Computed values

- InGa6As5Bi2 (Imm2, No. 44): r²SCAN lattice parameter along the a axis 4.160 Å, unit cell dimension b 4.192 Å, c 41.73 Å, density 6.050 g/cm3, nearest-neighbor distance averaged over all atoms 2.541 Å, minimum first-shell distance around As 2.490 Å